LaYNb2O8 [C2], neutral niobium self-interstitial (Nb_i), 24 atoms per supercell by HSE06@PBE -> calculated largest energy gap near the Fermi level 3.266 eV, calculated HOMO-LUMO energy gap ΔE_HL 1.082 eV, total magnetic moment per cell 1 Bohr magnetons, maximum local spin moment 0.323 Bohr magnetons
β-gallium selenide [P63/mmc], 2D form, 3 layers thick by PBE+D3(BJ) -> mean nearest-neighbor separation 2.461 Å, height difference Δz between the highest and lowest atoms 20.77 Å, mean interlayer d-spacing 7.980 Å
Pt3Pd2 [C2/m] by WC -> density of states N(E) averaged over approximately E_F ± 0.2 eV 1.826 states/eV per atom
BaCr2As2 [I4/mmm], (101) surface, 3.8 Å film by PBEsol (remark: not the ground state) -> magnetic moment per atom 1.6 μ_B/atom
2H-molybdenum ditelluride [P63/mmc], 2D form, 3 layers thick by rev-vdW-DF2 -> effective mass of electrons 0.52 mₑ
WSeTe [Pm], sheet, 1 layer by PET-OMat-S+D3(BJ) (machine-learned potential) -> formation energy from the elements -0.2 eV/atom
CaCu5-type YCo5 by r2SCAN -> calculated bandgap energy 0.0 eV
GeSe2 [I-42d] by HSE06@PBE -> calculated largest energy gap near the Fermi level 2.447 eV, calculated HOMO-LUMO energy gap ΔE_HL 2.447 eV [measured: GeSe2 (amorphous): optical gap = 2.2 eV (optical absorption)]
potassium tetraselenoantimonate [R3c] by r2SCAN -> effective mass of electrons 0.74 mₑ
CdZnTe2(11-20) surface [R3m], d_slab = 8.9 Å by PBE+D3 -> conduction band minimum below the vacuum level 3.6 eV
In2GaTe2Se [P3m1], silicon dopant on a gallium site (SiGa), substitution level 1/4 by r2SCAN -> a-axis length 4.304 Å, c-axis lattice parameter 10.26 Å, avg. dopant–NN distance (6 neighbors) 2.848 Å, change in average atomic volume 0.681 %
Zr4C3N [Pm-3m] by PBE -> mean atomic volume 13 Å³ per atom
TiBr3Cl [C2] by LDA -> mean atomic volume 26 Å³ per atom
Ti2TaNbO8 [C222] by PBE -> magnetic moment per atom 0.1 μ_B/atom
ZrTiSi4 [Amm2] by PBEsol (remark: doubtful: it includes the strain energy of another functional's geometry) -> formation energy from the elements -0.7 eV/atom
HfTi2N3 [I4/mmm] by PBEsol -> density of states N(E) averaged over approximately E_F ± 0.2 eV 0.360 states/eV per atom, G_H 182.2 GPa, VRH Young's modulus 450.8 GPa, c11 540.3 GPa, c12 223.4 GPa, c13 116.5 GPa